r2SCAN+rVV10 predicts that Na4CuAgSb2 in C2/m has a DOS effective mass of electrons mde of 0.41 m0, an effective electron mass mn* in the direction of lowest mass of 0.19 m0, a m*e along the heaviest axis of 0.76 m0, an energy separation to the next conduction band at the CBM of 0.15 eV, a DOS effective mass md* for holes of 0.58 m0 and a smallest principal effective mass of holes of 0.41 m0.
PBEsol gives Ta3N4 in Pm-3m a net magnetic moment μ of 0.00 Bohr magnetons per atom.
r2SCAN+D4 gives Sc3AsO6 in P-3 a lowest optical phonon frequency at Γ of 23 cm-1, a maximum zone-center phonon frequency with LO-TO splitting of 785 cm-1 and a minimum eigenvalue of the static dielectric tensor of 8.15.
the Bethe-Salpeter equation (on r2SCAN's bands) predicts that YCuOS in Cmme has an E(first bright exciton) − E(S1) of 0.000 meV and an energy of the first non-dark singlet exciton relative to the lowest singlet of 0.000 meV.
r2SCAN+rVV10 gives Rh3Te4 in C2/m a decomposition energy ΔEd (compound minus competing phases) of 24 meV/atom.
r2SCAN gives LuNbB4 in P6/mmm an E_f of -0.87 eV/atom.
r2SCAN gives Sr3Ca2SnS6 in P1 an E_f of -2.10 eV/atom.
r2SCAN gives PrPd2Si2 in I4/mmm an incompressibility of 134 GPa.
r2SCAN+rVV10 with independent particles and r2SCAN+rVV10's gap, where absorption reaches 1 per μm gives SrCaSi in Pnma (remark: by direct transitions alone, 0.06 eV above the indirect gap) a photon energy at which the absorption coefficient reaches 1 μm⁻¹ of 0.72 eV.
r2SCAN predicts that LiMgPdGe in F-43m has an E_f of -0.46 eV/atom.
HSE06 gives K3PO2S2 in Pnma a calculated minimum vertical gap between the valence and conduction bands of 4.85 eV.
r2SCAN+rVV10 predicts that Tl2ZnI4 in I-42m has an E_f of -0.70 eV/atom.
optB86b-vdW gives NO2Cl in P-421m an E_f of -0.27 eV/atom.
HSE06 predicts that PbAu2Cl8 in I422 has a calculated band gap Eg of 2.23 eV.
r2SCAN+rVV10 predicts that Sr2HgSn in Cmcm has an E_f of -0.72 eV/atom.
r2SCAN+rVV10 predicts that LuY2IrI3 in P21/m has a calculated band gap Eg of 0.00 eV.